Calculated properties

HSE run on ordered ZrPtGa0.5Al0.5 (P-6m2), mercury substitutional on gallium, 1 in 6 finished: density of states within about 0.4 eV of the Fermi energy = 0.521 states/eV per atom
r²SCAN run on Ru4Pt (P63/mmc) finished: density of states within about 0.2 eV of the Fermi energy = 0.929 states/eV per atom
r²SCAN run on Nb3Te (Pm-3n), selenium substitutional on tellurium, 1 in 8 finished: substitution energy E_sub = 0.18 eV
MS-B86bl run on GeHfO3 (R3m), silver substitutional on germanium, 1 in 7 finished: net spin magnetization integrated over the cell = 1 Bohr magnetons, largest on-site spin moment = 0.094 Bohr magnetons
GGA-PBEsol run on Sr2Ca2Mg2P2BiSb (Cm) finished: electron band mass = 0.29 m₀
HSE run on WAlO4 (C2/m), (110) surface, 9.7 Å film finished: average nearest-neighbor distance ⟨d_NN⟩ = 1.852 Å, film thickness (nucleus to nucleus) = 8.600 Å, minimum nearest-neighbour distance = 1.811 Å
HSE run on IrZn2Ge (P63/mmc) finished: density of states within about 0.2 eV of the Fermi energy = 0.159 states/eV per atom
r²SCAN run on La2Fe2Al2C (C2/m), (010) facet, 6.3 Å film finished: density of states within about 0.2 eV of the Fermi energy = 1.001 states/eV per atom
r²SCAN run on Ag2PdSnF8 (P-1), (110) facet, 7.5 Å film finished: calculated direct band gap = 1.385 eV
r2SCANh run on CsNiC2N2Br (I4/mmm) finished: largest on-site spin moment = 1.670 Bohr magnetons
r²SCAN run on Zr2Nb2C3 (R-3m), neutral Nb-on-Zr antisite, 28-atom cell finished: mean radial displacement of the defect's first coordination shell (positive outward) = -0.037 Å, greatest distance moved by any host atom = 0.042 Å
r2SCAN+D3(BJ) run on HfS2Cl2 (C2/m), sheet, 1 layer finished: conduction band minimum below the vacuum level = 4.17 eV